Computed values

FeNiB2 (#31), biaxially strained by +2% in the (001) plane, cell otherwise fixed; PBEsol; average in-plane stress (σ_xx + σ_yy)/2 (tensile > 0): 12.56 GPa
In2Ga3AlAs6 (#8), biaxially strained by +1.5% in the (001) plane, cell otherwise fixed; PBEsol; average in-plane stress (σ_xx + σ_yy)/2 (tensile > 0): 2.050 GPa
In5Sn (#155), +2% (0001) biaxial strain; PBEsol; average in-plane stress (σ_xx + σ_yy)/2 (tensile > 0): 0.787 GPa
La2FeAlO6 (#148), -0.8% (0001) biaxial strain; PBEsol; average in-plane stress (σ_xx + σ_yy)/2 (tensile > 0): -2.957 GPa
CsSnI2Br (#123), +1.6% (001) biaxial strain; PBE; average in-plane stress (σ_xx + σ_yy)/2 (tensile > 0): 0.592 GPa
Al4B4N4As3P (P-6m2), +4.5% biaxial strain in the (0001) plane; PBE+D3(BJ); average in-plane stress (σ_xx + σ_yy)/2 (tensile > 0): 20.23 GPa
Hf2NiCu (#38), -0.8% (010) biaxial strain; PBEsol (remark: doubtful); average in-plane stress (σ_xx + σ_yy)/2 (tensile > 0): -1.547 GPa
LuBa2Cu3O6 (#123), -2.4% (001) biaxial strain; r2SCAN; average in-plane stress (σ_xx + σ_yy)/2 (tensile > 0): -8.111 GPa
In2PAs (#160), biaxially strained by +2.4% in the (11-20) plane, cell otherwise fixed; PBE; average in-plane stress (σ_xx + σ_yy)/2 (tensile > 0): 2.740 GPa
Fe2CoPd2Ni3 (C2/m), +0.8% biaxial strain in the (010) plane; PBEsol (remark: doubtful); average in-plane stress (σ_xx + σ_yy)/2 (tensile > 0): 3.457 GPa
YSc2N3 (#12), biaxially strained by +3% in the (100) plane, cell otherwise fixed; r2SCAN; average in-plane stress (σ_xx + σ_yy)/2 (tensile > 0): 12.98 GPa
WMoTe4 (P-6m2), +1.6% biaxial strain in the (0001) plane; rev-vdW-DF2; average in-plane stress (σ_xx + σ_yy)/2 (tensile > 0): 2.293 GPa